[HSE06 + SOC] ordered In2Se0.5S2.5 [Pmmn]: undoped carriers of each sign (900 K) = 1.7e+16 per cm³
[r2SCAN + SOC] 1T-platinum(IV) sulfide (remark: The undoped crystal's own electrons and holes change the coefficient by 10 μV/K or more up to 10¹⁸ per cm³ at 600 K and up to 10¹⁹ at 900 K, and the second set's often at heavier doping and lower temperature too. Those values, of which some even have their sign reversed, hang on the gap, and on giving electrons and holes the same relaxation time. r2SCAN usually makes a gap too narrow. HSE06 gives these bands a gap of 1.29 eV): undoped carriers of each sign (600 K) = 7.4e+16 per cm³, undoped carriers of each sign (900 K) = 2.4e+18 per cm³